PdBr2 in Pa-3, no. 205 | DFT-HSE06 | calculated band gap: 0.00 eV